Simulation summary

According to DFT (PBEsol), baddeleyite-type HfO2(001) (5.2 Å thick) has a distance between the top and bottom atomic planes of the slab of 4.450 angstrom.
According to DFT (PBEsol), the (001) surface of beta-SbO2 in C2/c (11.7 Å film) has a distance between the top and bottom atomic planes of the slab of 10.91 angstrom.
At the DFT (PBEsol) level, Na4H3F(110) in #123 (7.1 Å thick) shows a distance between the top and bottom atomic planes of the slab of 4.833 angstrom and a shortest interatomic distance of 2.316 angstrom.
At the r2SCAN meta-GGA level, cubic TiH2(110) (7.7 Å thick) shows a distance between the top and bottom atomic planes of the slab of 6.383 angstrom and a shortest interatomic distance of 1.787 angstrom.
At the DFT (PBE) level, fluorite-type LuH2(110) in #225 (14.2 Å thick) shows a distance between the top and bottom atomic planes of the slab of 12.65 angstrom and a shortest interatomic distance of 2.055 angstrom.
At the DFT (PBEsol) level, NaSbTe2(11-20) in #156 (15.6 Å thick) shows a distance between the top and bottom atomic planes of the slab of 14.12 angstrom.
According to DFT (PBE), trigonal Te(0001) in #152 (5.9 Å thick) has a distance between the top and bottom atomic planes of the slab of 3.394 angstrom.
According to r2SCAN meta-GGA, NaHS(110) in #11 (8.7 Å thick) has a distance between the top and bottom atomic planes of the slab of 8.158 angstrom and a shortest interatomic distance of 1.342 angstrom.
At the DFT (PBE) level, the (11-20) surface of RbKH2 in R-3m (4.1 Å film) shows a distance between the top and bottom atomic planes of the slab of 2.083 angstrom and a shortest interatomic distance of 2.583 angstrom.
At the r2SCAN meta-GGA level, rock salt YbS(001) (8.5 Å thick) shows a distance between the top and bottom atomic planes of the slab of 5.665 angstrom.
At the r2SCAN meta-GGA level, antifluorite Li2S(110) in #225 (4.0 Å thick) shows a distance between the top and bottom atomic planes of the slab of 1.777 angstrom.
At the DFT (PBEsol) level, rock salt BaO(110) (11.7 Å thick) shows a distance between the top and bottom atomic planes of the slab of 9.767 angstrom and a shortest interatomic distance of 2.508 angstrom.